Computed values

We ran r2SCAN + Boltzmann transport with a constant mean free path on Cu3Au-type HfIr₃ (cell and coordinates from the r²SCAN meta-GGA) (remark: this method missed its lab check) and found that its weak-field ordinary Hall coefficient at 295 K is 1.78 ×10⁻¹⁰ m³/C.